DFT results

Within AM05, Au1 Ir2 (space group Fd3̄m) is found to have a computed Eg of 0.0 eV.

Al2P (space group P-3m1) was studied in r2SCAN meta-GGA, where its wavenumber of the lowest-lying optical phonon at the Brillouin zone centre (negative if imaginary) equals 113.5 cm-1.

Within r2SCAN meta-GGA, Ga1 O4 V1 (space group I4̄) (remark: without LO-TO splitting) is found to have a highest phonon wavenumber at q = 0 (without LO–TO splitting) of 988 cm-1.

Within HSE06+D3, Br2 Cl1 Sc1 (space group C2/m) is found to have a frequency of the highest optical mode at Γ in the computed cell of 330.0 cm-1.